Calculations on orthorhombic NiN2O2F4 in No. 58 with HSE06 hybrid DFT yield a computed least direct gap of 2.65 eV.

Calculations on tetragonal YNi9In2 in No. 127 with r2SCAN meta-GGA yield a volume of 13.4 Å³/atom.

Calculations on LiMnP in Pbam with r2SCAN meta-GGA yield a computed band gap of 0.50 eV.

Calculations on triclinic Au2ZrTiO5 in No. 2 with r2SCAN+U yield a formation energy of -2.33 eV/atom.

With r2SCAN+rVV10, we obtain for NbNi2As3 in P63/mmc a volume of 15.3 Å³/atom.

With r2SCAN meta-GGA, we obtain for triclinic BaSnMoO6 in No. 2 (ISPIN = 1) a volume of 14.9 Å³/atom.

With r2SCAN+rVV10, we obtain for tetragonal HgGeBi2 in No. 122 a density of 8.34 g/cm³, a cohesive energy of 2.25 eV/atom and a states at Fermi level of 0.15 per eV per atom.

Calculations on Y3MnO6 in P21/c with r2SCAN+U yield a largest atomic moment of 3.22 μB, a magnetisation of 0.00 T and a lead of parallel spins over the best other order of -7 meV per magnetic atom.

With diffusion Monte Carlo on cohesion (with LDA's fixed nodes), we obtain for monoclinic NaC2O2 in No. 14 a cohesive energy by diffusion Monte Carlo of 5.38 eV per atom.

Calculations on trigonal WNF in No. 143 with r2SCAN meta-GGA yield a formation energy of -1.27 eV/atom.

With r2SCAN+rVV10, we obtain for orthorhombic MgNiFeSnSe4 in No. 47 a density of 5.53 g/cm³, an energy above competing phases of 82 meV/atom, a cohesive energy of 3.83 eV/atom and a states at Fermi level of 0.37 per eV per atom.

With r2SCAN+U, we obtain for orthorhombic ordered CuGe0.5Si0.5O3 in No. 59 a formation energy of -1.81 eV/atom.

Calculations on orthorhombic Y3Fe2Si4 in No. 38 with r2SCAN meta-GGA yield a bulk modulus of 101 GPa.

Calculations on tetragonal NaGaH4 in No. 88 with r2SCAN meta-GGA yield a bulk modulus of 19 GPa.

Calculations on MoSe in P63/m with r2SCAN+rVV10 yield a computed band gap of 0.00 eV.

With r2SCAN meta-GGA, we obtain for triclinic BaCrMoTe4 in No. 2 a density of 5.50 g/cm³, an energy above competing phases of 69 meV/atom, a cohesive energy of 3.70 eV/atom and a states at Fermi level of 0.15 per eV per atom.

Calculations on hexagonal LuYMnAl3 in No. 186 with r2SCAN meta-GGA (remark: the magnetic order is undecided) yield a largest atomic moment of 3.69 μB, a magnetisation of 0.35 T, a size of the spin polarisation at Fermi level of 12 % and a lead of parallel spins over the best other order of 1 meV per magnetic atom.

With r2SCAN meta-GGA, we obtain for Ba2Y2S5 in C2/m a net magnetic moment of 0.00 μB/atom.

With r2SCAN meta-GGA, we obtain for monoclinic Ti4Ru3Cu3 in No. 6 a density of 8.31 g/cm³, an energy above competing phases of 8 meV/atom, a cohesive energy of 5.47 eV/atom and a states at Fermi level of 0.31 per eV per atom.

With r2SCAN meta-GGA, we obtain for La3Nb2Ge2 in P4/nmm (remark: the magnetic order is undecided) a largest atomic moment of 0.23 μB, a magnetisation of 0.08 T, a size of the spin polarisation at Fermi level of 34 % and a lead of parallel spins over the best other order of 1 meV per magnetic atom.

Calculations on orthorhombic KCaFeRu3P4 in No. 25 with r2SCAN meta-GGA yield a formation energy of -0.80 eV/atom.

With r2SCAN+rVV10, we obtain for trigonal Sn3N2 in No. 164 a volume of 18.0 Å³/atom.

With r2SCAN meta-GGA, we obtain for monoclinic LaOsO4 in No. 14 a formation energy of -2.30 eV/atom.

With r2SCAN meta-GGA, we obtain for trigonal RbKZrCl3F3 in No. 147 a formation energy of -2.97 eV/atom.